| crystal | symmetry | case | functional | substitution energy [eV] |
|---|---|---|---|---|
| CuPN2 | I-42d, tetragonal | niobium-on-copper substitution, 1 in 10 | r2SCAN+rVV10 | 3.03 |